Calculated properties

SiH3 adsorbed on Si-terminated C54-TiSi2(111) precovered with 1.7 C6H6 per nm², 1.82 nm² cell by rev-vdW-DF2 (remark: this method missed its lab check on clean surfaces) => formation energy (against SiH4(g) and H2(g)) -0.46 eV
cyclo[CCHCHCHCCHCHCH] adsorbed on Rh(100) by r²SCAN+rVV10//rev-vdW-DF2 (remark: the same calculation in rev-vdW-DF2 missed its lab check) => formation energy (against CH4(g) and H2(g)) 8.12 eV
near-interface P_In in an Al2O3/InP(001) stack with an In-terminated InP surface, 0.9 Å into the InP from interface 1, the upper cation-terminated (001) face of InP against Al2O3, at a site bonded to 2 O + 2 P, Fermi level at the VBM of InP, against black P and tetragonal In by HISS (remark: one site in one model; a charge may be bound only by the small cell; a hybrid's energy for a metal is a doubtful reference; not checked against measurements) => formation energy (charge +1) -0.18 eV
Rh(CO) adsorbed on the mixed aluminum/rhodium-terminated (110) face of RhAl already covered with 4.9 AlCl species per square nanometer, 1.01 nm² cell by r²SCAN+rVV10//rev-vdW-DF2 (remark: the same calculation in rev-vdW-DF2 missed its lab check on clean surfaces) => formation energy (against Rh(s), CH4(g), H2O(g) and H2(g)) 0.07 eV, change in adsorption energy from the clean surface (positive if weaker) -1.85 eV
germanium vacancy (V_Ge) near the interface of SiO2 with (110)-oriented Si0.75Ge0.25 biaxially strained to match silicon, 8.7 Å into the Si0.75Ge0.25 from interface 1, at a site bonded to 2 Ge + 2 Si, Fermi level at the VBM of Si0.75Ge0.25, against Ge by HISS (remark: one site in one model; not checked against measurements) => formation energy (charge +2) 4.31 eV, formation energy (charge +1) 4.14 eV, formation energy (charge 0) 4.22 eV, formation energy (charge -1) 4.89 eV, formation energy (charge -2) 6.08 eV, formation energy (charge -3) 7.54 eV
N on C's site near the interface of SiO2 on the polar faces of 4H-SiC, 3.9 Å into the 4H-SiC from interface 1, the Si face, (0001), of 4H-SiC against SiO2, at a site bonded to 4 Si, Fermi level at the VBM of 4H-SiC, against N2 molecules and graphite by HSE06 (remark: one site in one model; a charge may be bound only by the small cell; not checked against measurements) => formation energy (charge 0) 0.82 eV
NH2 adsorbed on (211)-oriented iridium after prior adsorption of 1.6 C₅H₅ groups per nm², 1.82 nm² cell by optB88-vdW//rev-vdW-DF2 (remark: the same calculation in rev-vdW-DF2 missed its lab check on clean surfaces) => formation energy (against NH3(g) and H2(g)) -1.10 eV
Zn on Hf's site near the interface of amorphous HfO2 on amorphous InGaZn4O7, 1.1 Å into the amorphous HfO2 from interface 2, at a site bonded to 6 O, Fermi level at the VBM of amorphous InGaZn4O7, against hcp Zn and hcp Hf by HISS (remark: one site in one model; a hybrid's energy for a metal is a doubtful reference; not checked against measurements) => formation energy (charge 0) 9.23 eV, formation energy (charge -1) 11.18 eV